- dried amorphous SiO2 surface exposing strained Si sites (free OH density 1.4 nm⁻²), GeH4 adsorbed, 1.45 nm² cell, gas at 10 Pa: transition-state theory on rev-vdW-DF2//r2SCAN+rVV10 (remark: not checked against measurements; one patch of a glass that a learned potential made; the slab has a lower form) log10 of the equilibrium fractional coverage by the intact molecule, ignoring reactions (250 °C) -8.0